Simulation summary

We ran WC on the (110) surface plane of AgPtY2 (space group P4/mmm) (film thickness 5.0 Å) and found that its work function φ is 2.53 eV.
We ran optB88-vdW on the (110) surface of Ta5W3 (space group P4/mmm) (6.8 Å film) and found that its work function φ is 4.49 eV.
When a (11-20) film of LaHg2 (about 8 Å thick, with Cd for the outermost Hg) is calculated with r²SCAN, the work function φ is 3.76 eV.
When a sheet of SnIrS4 (space group C2/m) (layer number N = 1) is calculated with rVV10, the work function φ is 6.38 eV.
When the (100) surface plane of GaPdRuHf (space group I-4m2) (film thickness 4.2 Å) is calculated with HSE06, the work function φ is 4.06 eV.
When the (11-20) surface plane of AuLaAs (space group P3m1) (film thickness 11.0 Å) is calculated with HISS, the work function φ is 4.25 eV.
We ran WC on the (100) surface plane of InCoTi2 (space group C2/m) (film thickness 12.3 Å) and found that its work function φ is 2.52 eV.
When the (100) surface of Ir3Rh (space group I4/mmm) (5.7 Å film) is calculated with GGA-PBEsol, the work function φ is 5.42 eV.